Within GGA-PBEsol, Nb3V (100) [Pmma] (film thickness 9.6 Å) is found to have a work function φ of 3.71 eV. A 2D form of NbWSe3S [Cm] (1-layer-thick film) was studied in LDA, where its work function φ equals 5.74 eV. Within r²SCAN, oP10-FeB4 (001) (film thickness 7.5 Å) (remark: doubtful) is found to have a work function φ of 5.43 eV. Within GGA-PBEsol, a (11-20) film of PdTe (about 10 Å thick) is found to have a work function φ of 4.75 eV.